Formula  Symmetry  Functional  Remark  Magnetic moment [μB/atom]  experiment
TaWSe4  P-6m2  rev-vdW-DF2  -  0.00  -
ZrSiO4 (zirconium silicate)  I4_1/amd, tetragonal  DFT (r2SCAN)  -  0.00  -
K2CdO2  Pbcn, orthorhombic  hybrid DFT (HSE06)  -  0.00  -
PrMn2Ge2  I4/mmm  DFT (r2SCAN)  4f moments left out  0.00  saturation moment per atom = 0.78 μB (ThCr2Si2 type, powder, 4.2 K, at 20 kOe, Faraday method)
Ba2Cu2ThTe5  C2/m, monoclinic  r²SCAN+rVV10  -  0.00  -
La3Fe  Pnma, orthorhombic  DFT (r2SCAN)  -  0.00  -
PtGaO4  I41md  DFT (r2SCAN)  -  0.17  -
GaTiTaO6  Pna21  DFT (r2SCAN)  -  0.00  -
Ni2AlO2(BO3)  Pbam, orthorhombic  r²SCAN+U  -  0.00  -
NdCu4Ag  F-43m, cubic  DFT (r2SCAN)  4f moments left out  0.00  -
NaTaS5  P2_1/c, monoclinic  r²SCANh  -  0.00  -
orthorhombic neodymium cobaltite  -  DFT (r2SCAN)  4f moments left out  0.00  -
Cu2In2SiS6  Cc, monoclinic  r²SCAN+rVV10  -  0.00  -
Cs2Na2B10O17  C2/c, monoclinic  DFT (r2SCAN)  -  0.00  -
rock-salt lanthanum monosulfide  -  DFT (r2SCAN)  -  0.00  -
Cs2CoSiO4  Cmc2_1, orthorhombic  r²SCAN+U  -  0.00  -
Al2BiAs  I-42d, tetragonal  r²SCAN+rVV10  -  0.00  -
LiRa3Zr5Ta3O21  Cmc2_1, orthorhombic  DFT (r2SCAN)  -  0.00  -
PbZrO4  Cmmm  r²SCAN+rVV10  -  0.00  -
Lu2ZrN2  Immm, orthorhombic  DFT (r2SCAN)  -  0.00  -
Pd4Ag3  R-3m, rhombohedral  revTPSS  -  0.00  -
Sn4GeTe4Se  R3m, rhombohedral  DFT (r2SCAN)  -  0.00  -
Nb4WSe10  R3m, rhombohedral  r²SCAN+rVV10  the magnetic order is undecided  0.23  -
Nb2SiTe4  P-1  r²SCAN+rVV10  -  0.00  -